Simulation summary

When the reaction Ca-O + NH3 → Ca-NH2 + H-O of one molecule with one Ca-O bond in amorphous CaMgSi2O6 (at one 2.36 Å bond picked as typical, with the attacked Ca bonded to 6 O, and the leaving O to 1 Si, 1 Mg and 1 Ca at angles of 104° and 129° to the bond, with the molecule beside it, before it reacts) is calculated with r2SCAN+rVV10 (remark: a learned potential made the glass; other bonds change too), the interatomic distance from the attacked Ca center to the leaving-group O is 2.37 Å, the distance from the molecule-derived N to the attacked Ca site is 3.23 Å, the internuclear distance r from the transferred H to the N of the attacking molecule is 1.02 Å and the distance of the transferred hydrogen atom from the leaving oxygen atom is 3.40 Å.